First-principles data

We ran LMBJ on SrCaSO (I41md, tetragonal) and found that its hole effective mass (harmonic mean over directions) is 1.173 m0.
We ran DFT-PBEsol on Ti3Cr2C2N3 (R-3m, rhombohedral) and found that its N(E) within ~0.4 eV of E_F is 0.571 states/eV per atom, its near-E_F spin polarization is 33.59 % and its largest local spin magnetic moment μ_spin is 1.502 μ_B.